ThSnTe₃ (space group Pnma, #62), In_Sn
functional: r2SCAN+rVV10
RT luminescence bandwidth: 0.26 eV
defect Huang-Rhys factor S: 21.9

Ba₃Se₂F₂ (space group R3̄m, #166), K_Ba
functional: r2SCAN+rVV10
RT luminescence bandwidth: 0.35 eV
defect Huang-Rhys factor S: 21.2